rev-vdW-DF2 gives Br substituting for Te (site 3 of 4) in hexagonal GeSb4Te7 (P-3m1) (1 in 21) an energy of substitution of -0.26 eV.

SevenNet-l3i5 (machine-learned potential) predicts that ThPTe (P4/nmm, tetragonal) has an elastic constant C$_{11}$ of 106.0 GPa, an elastic constant C$_{12}$ of 48.94 GPa, an elastic constant C$_{13}$ of 59.36 GPa, an elastic constant C$_{33}$ of 110.2 GPa and an elastic constant C$_{44}$ of -0.21 GPa.

PBE predicts that ordered TiSi$_{0.5}$Ge$_{0.5}$ (P$\bar{6}$m2, hexagonal) (remark: doubtful) has a DOS near E$_{F}$ (about ±0.2 eV) of 0.468 states/eV per atom.

PET-OMat-S (machine-learned potential) predicts that the (010) surface of Mg2Zn3Te5 (R3m) (8.7 Å film) has a surface formation energy of 0.23 J m⁻².

PBE predicts that Cd$_{6}$SSe$_{2}$Te$_{3}$ (Cm, monoclinic) has a conduction-band effective mass of 0.05 m_e.

PBE+D3(BJ) predicts that Hf5Se6Te4 (P3m1) has a unit-cell edge length a of 3.770 Å and a lattice constant c of 31.60 Å.

r2SCAN predicts that a neutral Sc-on-Ga antisite in ScGaN2 (Cm) (under +1% of biaxial strain in the (11-20) plane, 32-atom cell) has a calculated largest eigenvalue gap in the neighborhood of the Fermi level of 2.778 eV and a calculated HOMO-LUMO gap of 2.778 eV.

r2SCAN predicts that the WC-type MoC (11$\bar{2}$0) surface (8.7 Å thin film) (remark: doubtful: it includes the strain energy of another functional's geometry) has a surface formation energy of 3.57 J m⁻².

MACE-MPA-0 (machine-learned potential) predicts that La$_{2}$BiAlO$_{6}$ (lanthanum bismuth aluminum oxide) (R$\bar{3}$, rhombohedral) has an average volume per atom of 14.0 Å³/atom.

In the lab, Ga (A11, Cmce) shows a work function of 4.16 eV (photoelectric). PBEsol gives the Ga-I (100) surface (9.1 Å thin film) an electron work function of 4.45 eV.

LDA predicts that the (010) surface of ZrTiN (Cmmm) (7.7 Å film) has a DOS near E$_{F}$ (about ±0.2 eV) of 1.022 states/eV per atom.

PBE predicts that the neutral Ba self-interstitial (Ba$_{\mathrm{i}}$) in Ba$_{2}$AlSb (barium aluminum antimonide) (Amm2, orthorhombic) (vs. pure elements, 32 atoms/cell) (remark: doubtful) has a defect formation energy of 1.67 eV.